Compound & Space group & System & Functional & Remark & Result \\
\hline
Fe-Co-Pd compound Fe3Co4Pd5 & #47 & - & MACE-MPA-0 (machine-learned potential) & - & ΔH_f 0.00 eV atom⁻¹ \\
Al3P2As & #156 & under biaxial strain of -3.6% in the (0001) plane, other dimensions fixed & PBEsol & without LO-TO splitting & highest optical phonon frequency at Γ 469 1/cm \\